Calculated properties

Ca₅Si₂Bi₂ in Cmce by r2SCAN+rVV10 => Si-site Vzz -0.71 ×10²¹ V/m², EFG asymmetry parameter η at the Si site 0.60, Bi-site Vzz 20.0 ×10²¹ V/m², EFG asymmetry parameter η at the Bi site 0.20
LaLu₀.₇₅Al₀.₂₅O₃/PbSnO₃ heterojunction on a (001) PbSnO₃ substrate by a dielectric-dependent hybrid with spin–orbit coupling (remark: the hole barrier from the first layer into the second missed its lab check) => valence-band edge of LaLu0.75Al0.25O3 above that of PbSnO3 -0.234 eV
BeAg₂GeS₄ in I4̄ by r2SCAN meta-GGA => 298 K rms displacement ⟨u_c²⟩^(1/2) of sulfur atoms 0.113 Å, rms displacement of S perpendicular to c at 298 K 0.101 Å
Zn₄AuCu in C2/m by r2SCAN meta-GGA => Au-site Vzz 16.5 ×10²¹ V/m², EFG asymmetry parameter η at the Au site 0.28
Pt₆Ni₅Co in Immm by r2SCAN with spin–orbit coupling => MAE per unit volume 0.31 MJ/m³, E_MCA 0.050 meV per magnetic atom, magnetic anisotropy field HK 1.1 T, magnetic hardness parameter κ 0.93, upper bound on (BH)_max 89 kJ/m³
La2NiOsO6 in R-3 by r2SCAN meta-GGA => TC 103 K, MFA critical temperature Tc 147 K, asymptotic Curie temperature -160 K, spin wave (SW) bandwidth WSW 50 meV
CaY2Pt in Cmcm by r2SCAN meta-GGA => Pt-site Vzz 19.4 ×10²¹ V/m², EFG asymmetry parameter η at the Pt site 0.01
Ga₄IrRh₃La₂ in P4̄m2 by r2SCAN meta-GGA => absolute value of eQV_zz/h at the iridium nucleus 517 MHz, maximum iridium nuclear quadrupole resonance (NQR) frequency 258 MHz